Calculated properties

[r²SCAN+rVV10] AsBr3I3Sb in R3, no. 146: highest Γ-point phonon frequency without LO–TO splitting = 215 cm-1, Raman shift of the strongest line from 150 to 450 cm⁻¹ = 174 cm-1, scattering efficiency S of the strongest band at Raman shifts from 150 to 450 cm⁻¹ = 6255.9 10⁻⁹ per cm and steradian, total Raman dS/dΩ (non-LO modes, 150–450 cm⁻¹) = 8663.9 10⁻⁹ per cm and steradian, area of the dominant Raman band in the 150–450 cm⁻¹ window normalised to the whole-spectrum area = 40 %
[r²SCAN+rVV10] Br2ClK in P2_1/m, no. 11: highest Γ-point phonon frequency without LO–TO splitting = 249 cm-1, Raman shift of the strongest line from 150 to 450 cm⁻¹ = 249 cm-1, scattering efficiency S of the strongest band at Raman shifts from 150 to 450 cm⁻¹ = 67868.1 10⁻⁹ per cm and steradian, total Raman dS/dΩ (non-LO modes, 150–450 cm⁻¹) = 68151.6 10⁻⁹ per cm and steradian, area of the dominant Raman band in the 150–450 cm⁻¹ window normalised to the whole-spectrum area = 71 %
[r²SCAN+rVV10] cesium dibromochloride in Pmma, no. 51: highest Γ-point phonon frequency without LO–TO splitting = 250 cm-1